## M'-LuTaO4 (space group P2/c), (010) surface
the study of adsorption in HSE06+D4 (starting from r2SCAN's structures) results
OH adsorption energy (HSE06+D4): 2.16 eV

## ilmenite-type zinc metastannate (space group R-3), (0001)-oriented surface, slab: large
the study of adsorption in HSE06+D4 (starting from r2SCAN's structures) results
OH adsorption energy (HSE06+D4): 2.32 eV

## Pd3Se2 (space group R32), (10-11)-oriented surface
the study of adsorption in HSE06+D4 (starting from r2SCAN's structures) results
OH adsorption energy (HSE06+D4): 1.07 eV
ΔE_ads of O (HSE06-D4): 2.33 eV
E_ads(O) − E_ads(OH) (HSE06+D4): 1.26 eV

## SrSiO3 (space group P-1), (001) surface
the study of adsorption in HSE06+D4 (starting from r2SCAN's structures) results
OH adsorption energy (HSE06+D4): 2.17 eV

## Zr2CuGe4 (space group Cmcm), (010)-oriented surface, slab: large
the study of adsorption in HSE06+D4 (starting from r2SCAN's structures) results
OH adsorption energy (HSE06+D4): -0.222 eV

## La3YO6 (space group Ia-3), (111)-oriented surface
the study of adsorption in HSE06+D4 (starting from r2SCAN's structures) results
OH adsorption energy (HSE06+D4): 0.89 eV

## InNbO3 (space group R-3), (0001)-oriented surface
the study of adsorption in HSE06+D4 (starting from r2SCAN's structures) results
OH adsorption energy (HSE06+D4): 1.293 eV

## samarium pyrogermanate (space group C2/m), (110)-oriented surface
the study of adsorption in HSE06+D4 (starting from r2SCAN's structures) results
OH adsorption energy (HSE06+D4): 1.91 eV

## LaAu2Al3 (space group C2/m), (11-3) surface
the study of adsorption in HSE06+D4 (starting from r2SCAN's structures) results
OH adsorption energy (HSE06+D4): -1.62 eV
ΔE_ads of Cl (HSE06-D4): -2.12 eV
E_ads(Cl) − E_ads(OH) (HSE06+D4): -0.50 eV

## Lu2V2O7 (space group C2/m), (001)-oriented surface, slab: large
the study of adsorption in HSE06+D4 (starting from r2SCAN's structures) results
OH adsorption energy (HSE06+D4): -1.45 eV

## Sc2Mo3O12 (space group Pbcn), (010) surface
the study of adsorption in HSE06+D4 (starting from r2SCAN's structures) results
OH adsorption energy (HSE06+D4): 2.65 eV

## potassium niobate (space group Amm2), (100)-oriented surface
the study of adsorption in HSE06+D4 (starting from r2SCAN's structures) results
OH adsorption energy (HSE06+D4): 1.334 eV

## inverse spinel zinc orthostannate (space group P4_122), (001)-oriented surface, slab: large
the study of adsorption in HSE06+D4 (starting from r2SCAN's structures) results
OH adsorption energy (HSE06+D4): 1.66 eV

## SrLaFeSnO6 (space group Pc), (010)-oriented surface
the study of adsorption in HSE06+D4 (starting from r2SCAN's structures) results
OH adsorption energy (HSE06+D4): 0.00 eV

## mercury tungstate (space group C2/c), (110)-oriented surface
the study of adsorption in HSE06+D4 (starting from r2SCAN's structures) results
OH adsorption energy (HSE06+D4): 2.15 eV

## Ti3V3Ge5 (space group C2/m), (100)-oriented surface
the study of adsorption in HSE06+D4 (starting from r2SCAN's structures) results
OH adsorption energy (HSE06+D4): -2.06 eV

## Sr2Fe2O5 (space group Fmmm), (111)-oriented surface
the study of adsorption in HSE06+D4 (starting from r2SCAN's structures) results
OH adsorption energy (HSE06+D4): -0.82 eV

## 3R-copper aluminum oxide, (01-12)-oriented surface
the study of adsorption in HSE06+D4 (starting from r2SCAN's structures) results
OH adsorption energy (HSE06+D4): 0.78 eV

## Ti2SiC (space group P6_3/mmc), (10-10)-oriented surface
the study of adsorption in HSE06+D4 (starting from r2SCAN's structures) results
OH adsorption energy (HSE06+D4): -1.20 eV
ΔE_ads of Cl (HSE06-D4): -1.88 eV
E_ads(Cl) − E_ads(OH) (HSE06+D4): -0.69 eV

## 2H-YCuO2 (space group P6_3/mmc), (10-10)-oriented surface
the study of adsorption in HSE06+D4 (starting from r2SCAN's structures) results
OH adsorption energy (HSE06+D4): 0.38 eV

## ZrCuGeAs (space group P4/nmm), (001) surface
the study of adsorption in HSE06+D4 (starting from r2SCAN's structures) results
OH adsorption energy (HSE06+D4): -0.289 eV

## Mn3(BO3)2 (space group Pnnm), (011) surface
the study of adsorption in HSE06+D4 (starting from r2SCAN's structures) results
OH adsorption energy (HSE06+D4): 0.20 eV

## scandium niobate (space group C2/m), (001)-oriented surface
the study of adsorption in HSE06+D4 (starting from r2SCAN's structures) results
OH adsorption energy (HSE06+D4): 2.16 eV

## Mg2CdO3 (space group P-3m1), (10-12)-oriented surface
the study of adsorption in HSE06+D4 (starting from r2SCAN's structures) results
OH adsorption energy (HSE06+D4): 1.89 eV